Calculated properties

Task: estimate the r2SCAN meta-GGA result for Zr<sub>2</sub>CN in No. 123.
Answer: formation energy per atom -1.52 eV/atom